Calculated properties

We ran r2SCAN on the 193Ir Mössbauer spectrum of CaIr2Al9 in I41/amd and found that its Ir Mössbauer isomer shift with respect to iridium metal is 0.50 mm/s.
We ran r2SCAN on MnNiP4 in P2/m and found that its volume-normalised absorption cross-section of a small spherical particle in water over 400–700 nm is 9.3 μm²/μm³ and its volume-normalised absorption cross-section of a small spherical particle in water over 700–1350 nm is 2.2 μm²/μm³.